An F atom (in F5W; bonded to W; accepting 2 H bonds from O; one of 5 alike) of reacted WF6 (split into F5OW (with O from the slab, with no bond to the surface) and F (on Mg)) on hydroxylated (111) surface of MgO with a bridging OH coverage of 13.1 nm⁻² (adsorption density 1.09 nm⁻²) was studied in PBEsol ΔSCF on r²SCAN+rVV10 geometries (remark: not checked against measurements; other products may be lower), where its core-level F 1s binding-energy shift (relative to F bonded to W in gaseous WF6) equals -5.37 eV.

Within transition-state theory on HSE06-D3(BJ)//r²SCAN+rVV10 with a ωB97M-V cluster correction, the etch step (*Ge)(*Si)(*SiH)GeH + H2O(g) → (*Ge)(*SiH)GeH(OH) + *SiH (H2O breaking the Ge-Si back bond) on Si₀.₅Ge₀.₅(100)(2×1) with two H per dimer (one on each atom) (initial d(Ge–H) = 1.54 Å, d(Ge–Si) = 2.40 and 2.46 Å, d(Ge–Ge) = 2.44 Å at the reacting Ge, cleaved bond 2.40 Å, cell area 1.22 nm²) (remark: r2SCAN+rVV10 missed its lab check on barriers; one random arrangement of the alloy) is found to have a log10 of the rate of crossing the barrier in s⁻¹ (from the gas at 1 Torr, per free site, 25 °C) of -26.9, a log10 of the rate of crossing the barrier in s⁻¹ (from the gas at 1 Torr, per free site, 250 °C) of -14.4, a log10 of the rate of crossing the barrier in s⁻¹ (from the gas at 1 Torr, per free site, 600 °C) of -7.6, a log10 of the rate constant of crossing the barrier in s⁻¹ (from the adsorbed state, 25 °C) of -21.4 and a log10 of the rate constant of crossing the barrier in s⁻¹ (from the adsorbed state, 250 °C) of -7.5.

Yttrium diffusing by the vacancy mechanism in AlIr [Pm3̄m] (Al-site substitutional–vacancy pair, vacancy also on the Al site) was studied in DFT-r2SCAN, where its Bader charge of Y (at the transition state) equals 1.65 e, its magnetic moment of Y (at the transition state) equals 0 μB, its relaxation volume (at the transition state) equals 11.5 Å³ and its shortest Y-Ir distance (at the transition state) equals 2.52 Å.

Within HSE06 ΔSCF on r²SCAN+rVV10 geometries, an O atom (bonded to Ru, and to Hf of the surface) of intact adsorbed RuO4 on fluorinated (001)-oriented m-HfO₂ slab with 7.6 bridge-bonded F atoms per nm² (adsorption density 0.95 nm⁻²) (remark: not checked against measurements; one of several forms of this termination; the surface is metastable, as it has a lower form; less sure, as electrons probably drifted into a level that the hole pulls down) is found to have a core-level O 1s binding-energy shift (relative to O bonded to Ru in gaseous RuO4) of -0.94 eV.

A nearest-neighbor Ag(Zn)–Mg(Zn) pair in wurtzite ZnO (charge 0, spin 1/2, about C1 symmetry, nucleus: O with 3 Zn at 1.94 Å and 1 Ag at 2.29 Å, 2.29 Å from the atom with the most spin) was studied in DFT-HSE06, where its isotropic ¹⁷O hyperfine coupling a equals -11.1 MHz, its axial ¹⁷O hyperfine coupling b (A∥ = a + 2b) equals -10.2 MHz, its quadrupole coupling eQVzz/h of ¹⁷O equals 1.06 MHz, its field-gradient asymmetry η equals 0.58, its net spin on the atom (in its Voronoi cell) equals 0.056 electrons and its net s spin on the atom (in its PAW sphere) equals 0.002 electrons.

the reaction Co(iPr-amd)2* → Co(CH3CH(CH2)NC(CH3)NCH(CH3)CH3)(iPr-amd)* + H* on Co/Si-terminated CoSi(100) precovered with 5.1 Cl per nm² (1.56 nm² cell, iPr-amd: N,N'-diisopropylacetamidinate) was studied in optB88-vdW//rev-vdW-DF2 (remark: the same calculation in rev-vdW-DF2 missed its lab check on clean surfaces' barriers; includes a transfer of charge that depends on the cell, and is probably overstated; the surface itself rearranges; the layer rearranges into a higher form than its reference, and a lower one may exist), where its activation barrier from the adsorbed reactant equals 1.50 eV.

An O atom (bonded to 1 Ga at 1.90 Å, 1 Zn at 1.97 Å and 2 In at 2.15 to 2.25 Å; 3.2 Å from the defect's centre; 7.0 Å into the amorphous InGaZnO4 from the other interface) at an O vacancy with added 2 H (charge +2; 6.8 Å into the amorphous InGaZnO4 from the interface) in a stack of a-Al₂O₃/a-InGaZnO₄ stack was studied in HSE06 ΔSCF (remark: atoms' shifts narrowly missed their lab check; one small model of the interface; includes a wider rearrangement of the stack; atoms move off their sites), where its core-level O 1s binding-energy shift (relative to the same atom without the defect) equals 0.63 eV.

Within HISS, Co(Ti) in rutile TiO₂ [P4₂/mnm] (total spin moment of 3 μB in the +2 charge state and 2 μB in the +1 charge state) (remark: the same atoms are lower as another defect; one charge is never the lowest (negative U); depends on the cell's size; such values missed their lab check) is found to have an effective phonon energy (charge +2, along the +2/+1 configuration coordinate) of 33 meV, a relaxation energy (charge +1, from the geometry of charge +2) of 1.37 eV, a Huang Rhys factor (charge +1, from the geometry of charge +2) of 34, an effective phonon energy (charge +1, along the +2/+1 configuration coordinate) of 36 meV and an emission width at 0 K (electron capture at charge +2) of 0.53 eV.

Within r²SCAN with half a core hole, an O atom (neighbours Zn at 1.98 Å (which has 5 O), Zn at 2.03 Å (4 O), In at 2.18 Å (6 O), In at 2.25 Å (6 O)) in amorphous In-Ga-Zn oxide (In:Ga:Zn = 5:1:6) (defect-free, quenched sample 7, 1 eV broadening, energy scale calibrated to ZnO's measured peak) (remark: such values missed their lab check; a learned potential made the glass) is found to have an onset of the O K-edge absorption (where the cross-section reaches 0.25 Mb) of 531.56 eV, a centroid of the O K-edge absorption (over 528 to 548 eV) of 538.75 eV, a peak energy of the O K-edge absorption (1st of 3 peaks) of 534.3 eV, a peak energy of the O K-edge absorption (2nd of 3 peaks) of 539.5 eV and a peak energy of the O K-edge absorption (3rd of 3 peaks) of 543.9 eV.

Li(C) in 4H-SiC [P6₃mc] (4H structure, lithium shifted off the quasicubic carbon site to an interstitial-like position next to the vacancy, 1×10²⁰ defects per cm³ in the +1 charge state, ignoring scattering by free carriers) was studied in r²SCAN + T-matrix and Boltzmann transport (remark: this method missed its lab check on dopants that give free carriers; the defect's scattering is probably a little low), where its mean phonon-defect scattering rate (2 THz) equals 1.5 ns⁻¹, its mean phonon-defect scattering rate (3 THz) equals 11 ns⁻¹, its mean phonon-defect scattering rate (4 THz) equals 69 ns⁻¹, its mean phonon-defect scattering rate (6 THz) equals 270 ns⁻¹, its mean phonon-defect scattering rate (8 THz) equals 170 ns⁻¹ and its mean phonon-defect scattering rate (12 THz) equals 160 ns⁻¹.

Within DFT-r2SCAN, Rh_i in amorphous Ge₂As₃Se₅ (q = +2, average of the lowest-energy sites of the cells) (remark: this method missed its lab check; a learned potential made the glass; the guest binds to a flaw of the glass in some cells; charge or spin leaves the guest in some cells; an electronic state is unsure) is found to have a distance from Rh to its nearest atom of 2.43 Å.

The band of the O-H stretch of weakly hydrogen-bonded OH bonded to Si (the higher in wavenumber of 2 such; one mode per cell) at the reacting site before the step O-HfI3* + H2S → O-HfI2(SH)* + HI (earlier: HfI4 binds at O-H and loses I as HI) on α-cristobalite SiO2(101) with 4.9 single silanols per nm² (1.6 nm² cell) was studied in rev-vdW-DF2 (remark: such values missed their lab check in r2SCAN+rVV10), where its harmonic wavenumber equals 3645 cm-1.